Simulation summary

## defect complex V_O + 2 F near the heterointerface of an amorphous SiO2 film on amorphous InGaZnO4, distance from interface 2 into the amorphous InGaZnO4: 3.1 Å
r2SCAN results
remark: one site in one model; not checked against measurements
energy released on binding 2 free F atoms at constant charge 0: 9.76 eV
total binding energy with respect to 2 isolated F atoms (positive = stable), Fermi level at the a-InGaZnO4 conduction band edge: 9.76 eV